DFT results

Calculations on PmAu₅ in F4̄3m, cubic with r²SCAN (remark: 4f moments left out) yield a magnetic moment of 0.0 μB/atom.

With HSE06, we obtain for CuBC₄N₄ in P4̄3m, cubic a magnetic moment of 0.0 μB/atom.

With r²SCAN, we obtain for Na₂ZrTeO₆ in R3̄, rhombohedral a magnetic moment of 0.0 μB/atom.

Calculations on ScZr₄Te₄ in I4/m, tetragonal with r²SCAN+rVV10 yield a magnetic moment of 0.1 μB/atom.

Calculations on Y₁₅Ag₁₆BiSe₃₂ in P1, triclinic with HSE06 yield a magnetic moment of 0.0 μB/atom.

Calculations on GeSiS₄ in I222, orthorhombic with HSE06 yield a magnetic moment of 0.0 μB/atom.

Calculations on LiCaP in Pnma with r²SCAN yield a magnetic moment of 0.0 μB/atom.

Calculations on Mg₂Si₂As₃P in C2, monoclinic with r²SCAN yield a magnetic moment of 0.0 μB/atom.